- hexagonal La2O3 (space group P-3m1), Si on La's site next to Si on La's site, charge 0: r2SCAN net Bader charge of one oxygen atom located 3.8 Å from the centre of the defect -1.55 e, net Bader charge of one oxygen atom located 4.4 Å from the centre of the defect -1.39 e, net Bader charge of one oxygen atom located 4.5 Å from the centre of the defect -1.39 e, La Bader charge (mean of 4 atoms, 4.7 Å from defect centre) 2.08 e, net Bader charge of one oxygen atom located 5.7 Å from the centre of the defect -1.40 e
- a-In-Zn-O (cation ratio In:Zn = 5:1), In atom (bonded to 5 O at 2.06 to 2.25 Å), undefected host, quenched structure no. 4: LAK on r2SCAN geometries (remark: such values missed their lab check, which had only other elements; a learned potential made the glass) ¹¹⁵In nuclear quadrupole coupling constant (C_Q) -233 MHz
- w-aluminum nitride, Pd atom occupying an Al lattice site (Pd_Al), net spin moment: 2 μB for charge -1, 1 μB for charge -2: r2SCAN + one-dimensional multiphonon theory with HSE06 coupling (remark: from an extrapolated curve; other routes probably dominate; such values missed their lab check badly, and real capture can be far faster) σn(T = 300 K) for direct multiphonon capture of an electron at a defect of charge -1 2.7e-22 cm²
- H-terminated Ge(110) (one H per surface Ge atom), etch step (*Ge)(*GeH)2Ge(OH) + HF(g) → (*GeH)2GeF(OH) + *GeH (HF breaking the Ge-Ge back bond), 1.36 nm² slab model: transition-state theory on rev-vdW-DF2//r2SCAN+rVV10 (remark: r2SCAN+rVV10 missed its lab check on barriers) common logarithm of the rate in s⁻¹ per empty site for crossing the barrier from the gas at 1 Torr and 25 °C -17.0, common logarithm of the rate in s⁻¹ per empty site for crossing the barrier from the gas at 1 Torr and 250 °C -8.3, common logarithm of the rate in s⁻¹ per empty site for crossing the barrier from the gas at 1 Torr and 600 °C -3.6, log10 of the elementary-step rate constant in s⁻¹ from the adsorbed state at T = 25 °C -15.7, log10 of the elementary-step rate constant in s⁻¹ from the adsorbed state at T = 250 °C -3.6, log10 of the elementary-step rate constant in s⁻¹ from the adsorbed state at T = 600 °C 2.9
- α-cristobalite SiO2(101) with 4.9 single silanols per nm², band of the bend of CH bonded to two C and Hf (the 6th highest in wavenumber of 6 such; 6 modes per cell) at the reacting site before the step O-Hf(C5H5)2Cl* + H2O → O-Hf(C5H5)2(OH)* + HCl (earlier: HfCp2Cl2 binds at O-H and loses Cl as HCl), 1.6 nm² cell: r2SCAN+rVV10 (remark: such values missed their lab check in r2SCAN+rVV10) lowest harmonic normal-mode frequency within the band 815 cm^-1, ν̃_harm of the band's highest-wavenumber component 865 cm^-1
- anatase cell of 16 TiO2 units with lutetium replacing 1 of the titanium atoms and 1 H in the interstices, lowest-energy config. found, stress = 0, SG Pm, ideal anatase axes a ≤ b: LDA (remark: the same calculation in r2SCAN+rVV10 missed its lab check) soft TO mode frequency for E ∥ a 52 cm^-1, ω_soft (E ∥ b) 245 cm^-1, frequency of the soft mode polarized along c 319 cm^-1, fraction of the a-axis ionic permittivity due to the soft mode 0.11, soft-mode fraction of the ionic dielectric constant along b 0.45, fractional soft-mode contribution to ε_ion along c 0.12
- theta-aluminum oxide, oxygen–aluminum divacancy (Vac_O–Vac_Al), charge -2, spin 1/2, on the Al site with 4 O at a mean 1.77 Å and the O site with 3 Al at a mean 1.83 Å, about Cs symmetry, nucleus: Al with 6 O at 1.81 to 2.08 Å, part of the defect, 7.56 Å from the atom with the most spin: r2SCAN on HSE06 geometries ²⁷Al CQ -11.6 MHz, integrated spin magnetization in the atom's Voronoi volume 0.000 electrons
- GaN(10-10) with every surface Ga capped by one NH2 and every surface N by one H, reaction N-H* + TiCl4 → N-TiCl3* + HCl (first ligand exchange), lateral cell size 0.99 nm²: transition-state theory on RPBE//r2SCAN+rVV10 (remark: r2SCAN+rVV10 missed its lab check on barriers; a higher saddle may lie on the way; this method's largest rise lies between other states) log10 surface reaction rate constant (s⁻¹, from the adsorbed state, 100 °C) 3.7, log10 surface reaction rate constant (s⁻¹, from the adsorbed state, 200 °C) 5.5, log10 surface reaction rate constant (s⁻¹, from the adsorbed state, 300 °C) 6.7, log10 surface reaction rate constant (s⁻¹, from the adsorbed state, 400 °C) 7.5